{"compound": "amorphous In-Ga-Zn oxide (In:Ga:Zn = 2:1:2)", "system": "91 O atoms, defect-free, quenched sample 6", "method": "HSE06 on r²SCAN geometries", "remark": "such values missed their lab check; a learned potential made the glass", "mean absolute ¹⁷O quadrupolar coupling constant C_Q over all sites [MHz]": 3.52, "mean absolute ¹⁷O C_Q of the 39 OM3 sites (M = metal) [MHz]": 4.73, "mean absolute ¹⁷O C_Q of the 52 OM4 sites (M = metal) [MHz]": 2.62}
{"compound": "amorphous Ga-Zn-O with Ga:Zn = 5:1", "system": "102 O atoms, quenched structure 7, no defects", "method": "r2SCAN meta-GGA", "remark": "such values missed their lab check; a learned potential made the glass", "mean absolute ¹⁷O quadrupolar coupling constant C_Q over all sites [MHz]": 5.22, "mean absolute ¹⁷O C_Q of the 92 OM3 sites (M = metal) [MHz]": 5.43, "mean absolute ¹⁷O C_Q of the 9 OM4 sites (M = metal) [MHz]": 3.16}